compound  symmetry  functional  remark  enthalpy of formation [eV per atom]
Mo9Nb2Ta  Immm, no. 71  r²SCAN+SOC  doubtful: it includes the strain energy of another functional's geometry  -0.10